First-principles data

At the PBEsol ΔSCF on r2SCAN+rVV10 geometries level, a surface Cu atom (bonded to 9 Cu, and to In of the adsorbate; level with the adsorbate-free surface's top heavy atom; one of 2 alike) beside reacted InI3 (split into In (on Cu) and 3 × I (on Cu)) on bare Cu(111) (coverage 1.14 per nm²) (remark: its lab check passed, but had no case like this; other products may be lower) shows a core-level Cu 2p3/2 binding energy (from the Fermi level, calibrated to one measured line) of 932.80 eV and a core-level Cu 2p3/2 binding-energy shift (relative to the substrate's own line) of -0.01 eV.